| crystal | case | theory | remark | result |
|---|---|---|---|---|
| pristine α-Al2O3(0001) | O atom (bonded to O and Al of the surface) of adsorbed atomic O, adsorbed at an areal density of 0.73/nm² | HSE06 ΔSCF on r2SCAN+rVV10 geometries | less sure, as electrons probably drifted into a level that the hole pulls down | EB(O 1s) (adsorbate-free surface E_vac = 0, calibrated to one experimental line) 536.92 eV; XPS chemical shift of O 1s from the substrate component 1.69 eV |
| hydroxylated (0001) slab of wurtzite ZnO (bridging OH: 5.6 nm⁻²) | surface O atom (bonded to 3 Zn, and to Zn of the adsorbate; level with the adsorbate-free surface's top heavy atom) beside the adsorbed product of the step O-H* + ZnEt2 → O-ZnEt* + C2H6, adsorbed at an areal density of 0.92/nm² | HSE06 ΔSCF on r2SCAN+rVV10 geometries | its lab check passed, but had no case like this; the slab has an unscreened polarization field; the slab's own field lowers the top's lines by roughly 0.2 eV against the substrate's; the product may have lower forms | EB(O 1s) (adsorbate-free surface E_vac = 0, calibrated to one experimental line) 532.46 eV; XPS chemical shift of O 1s from the substrate component -0.66 eV |
| bare, unpassivated amorphous InGaZnO4 | - | r2SCAN ΔSCF on r2SCAN+rVV10 geometries | its lab check passed, but had no case like this; one small patch, and a learned potential made the glass | EB(O 1s) (interior site ~5 Å deep, E_vac = 0, calibrated to one experimental line) 536.04 eV |
| α-cristobalite SiO2 (101) with silanol number αOH = 4.9 nm⁻² (single silanols) | O atom (in C2H5Cl2HfO2; bonded to H, C and Hf) of the adsorbed product of the step O-HfCl3* + glycol → O-HfCl2(OCH2CH2OH)* + HCl (earlier: HfCl4 binds at O-H and loses Cl as HCl), adsorbed at an areal density of 0.61/nm² | r2SCAN ΔSCF on r2SCAN+rVV10 geometries | its lab check passed, but had no case like this; the product may have lower forms | EB(O 1s) (adsorbate-free surface E_vac = 0, calibrated to one experimental line) 540.26 eV; XPS chemical shift of O 1s from the substrate component 2.29 eV; ΔBE_initial(O 1s) vs. substrate peak 1.86 eV; O 1s XPS shift due to final-state effects, measured from the substrate's own peak 0.43 eV |
| (0001) surface of ruthenium with every fcc hollow occupied by one hydrogen atom | O atom (in OH; bonded to H, and to 3 Ru of the surface) of reacted atomic O (turned into OH (with H from the slab, on Ru)), adsorbed at an areal density of 0.99/nm² | r2SCAN ΔSCF on r2SCAN+rVV10 geometries | other products may be lower | binding energy of the O 1s photoemission line (zero at the Fermi level, calibrated using one measured line) 531.41 eV |
| OH-terminated m-HfO2(-111) (terminal OH: 2.3 nm⁻², bridging OH: 2.3 nm⁻²) | O atom (bonded to H and S; donating an H bond to O) of intact adsorbed MeSO3H, adsorbed at an areal density of 0.76/nm² | HSE06 ΔSCF on r2SCAN+rVV10 geometries | its lab check passed, but had no case like this; at best metastable, as a reacted form is lower | EB(O 1s) (adsorbate-free surface E_vac = 0, calibrated to one experimental line) 539.92 eV; XPS chemical shift of O 1s from the substrate component 4.72 eV |
| hydroxylated monoclinic ZrO2(-111), with 4.5 bridging OH per nm² | surface O atom (bonded to 3 Zr, and to Zr of the adsorbate; 0.9 Å below the adsorbate-free surface's top heavy atom) beside the adsorbed product of the step O-H* + Zr(NMe2)4 → O-Zr(NMe2)3* + HNMe2, coverage 0.75 per nm² | HSE06 ΔSCF on r2SCAN+rVV10 geometries | its lab check passed, but had no case like this; the product may have lower forms | EB(O 1s) (adsorbate-free surface E_vac = 0, calibrated to one experimental line) 534.61 eV; XPS chemical shift of O 1s from the substrate component -0.02 eV |
| bare Mo(110) | O atom (bonded to C, and to Mo of the surface) of intact adsorbed RuCpEt(CO)2, coverage 0.89 per nm² | PBEsol ΔSCF on r2SCAN+rVV10 geometries | its lab check passed, but had no case like this | binding energy of the O 1s photoemission line (zero at the Fermi level, calibrated using one measured line) 531.06 eV |
| bare anatase TiO2(101) | O atom (in MoO2; bonded to Mo, and to Ti of the surface) of the adsorbed product of the step MoO2Cl* → MoO2* + Cl* (earlier: MoO2Cl2 dissociates at its bond to Cl), coverage 0.86 per nm² | r2SCAN ΔSCF on r2SCAN+rVV10 geometries | its lab check passed, but had no case like this; the product may have lower forms | EB(O 1s) (adsorbate-free surface E_vac = 0, calibrated to one experimental line) 535.84 eV; XPS chemical shift of O 1s from the substrate component 0.26 eV; ΔBE_initial(O 1s) vs. substrate peak 0.06 eV; O 1s XPS shift due to final-state effects, measured from the substrate's own peak 0.20 eV |
| AlN(10-10) surface with every topmost Al capped by one OH and every topmost N by one H | surface O atom (bonded to H and Al, and to Hf of the adsorbate; donating an H bond to O; level with the adsorbate-free surface's top heavy atom; one of 2 alike) beside intact adsorbed HfCl4, adsorbed at an areal density of 1.08/nm² | PBEsol ΔSCF on r2SCAN+rVV10 geometries | its lab check passed, but had no case like this; the surface is metastable, as it has a lower form | EB(O 1s) (adsorbate-free surface E_vac = 0, calibrated to one experimental line) 536.94 eV |
| clean Rh(111) | O atom (bonded to C and Si) of intact adsorbed Si(OEt)4, adsorbed at an areal density of 1.01/nm² | r2SCAN ΔSCF on r2SCAN+rVV10 geometries | its lab check passed, but had no case like this; the hole is probably overscreened in this small cell; a charge-transfer final state, so the main line may lie higher | binding energy of the O 1s photoemission line (zero at the Fermi level, calibrated using one measured line) 533.51 eV |
| monoclinic HfO2(010) sandwiched between TiN(001) electrodes with an excess of 3.7 O atoms/nm² | O atom (bonded to 1 Ti at 1.95 Å and 2 Hf at 2.12 to 2.21 Å; 3.1 Å from the defect's centre; 2.1 Å into the monoclinic HfO2(010) from the electrode's outer plane) at C on N's site (in the electrode's outer plane) in a stack | PBEsol ΔSCF on r2SCAN geometries | atoms' shifts narrowly missed their lab check; one small model of the interface; the oxide's binding energies are probably too high | oxygen 1s photoelectron binding energy Eb below the Fermi level, calibrated to one experimental reference line 530.35 eV |
| bare Si(100) slab with p(2×2) dimer buckling | O atom (bonded to C, and to Si of the surface; O-C 1.20 Å, O-surface Si 1.95 Å) of intact adsorbed Mo(CO)6, adsorbed at an areal density of 0.85/nm² | HSE06 ΔSCF on r2SCAN+rVV10 geometries | its lab check passed, but had no case like this; at best metastable, as a reacted form is lower; less sure, as electrons probably drifted into a level that the hole pulls down | EB(O 1s) (adsorbate-free surface E_vac = 0, calibrated to one experimental line) 538.66 eV |
| clean Ta(110) | O atom (in C8H10O2Ru; bonded to C, and to 3 Ta of the surface; one of 2 alike) of the adsorbed product of the step Ru(dmbd)(CO)3 → Ru(dmbd)(CO)2* + CO* (dmbd = 2,3-dimethylbutadiene), adsorbed at an areal density of 0.81/nm² | r2SCAN ΔSCF on r2SCAN+rVV10 geometries | its lab check passed, but had no case like this; the product may have lower forms | binding energy of the O 1s photoemission line (zero at the Fermi level, calibrated using one measured line) 532.14 eV |
| gaseous 2,2,2-trifluoroethanol (CF3CH2OH) | O atom (bonded to H and C), isolated molecular species | RPBE ΔSCF on r2SCAN+rVV10 geometries | - | O 1s photoelectron peak position on a vacuum-referenced binding-energy scale calibrated with one experimental line 539.77 eV; ΔBE(O 1s) vs. gas-phase H2O (reference O bonded to 2 H) -0.13 eV |
| SiO2/GaN(1-100) stack | mean line of the regular O atoms inside the amorphous SiO2 in a stack | HSE06 ΔSCF | one small model of the interface | O 1s core-level binding energy with respect to the valence band maximum of GaN, calibrated against one experimental line 529.73 eV |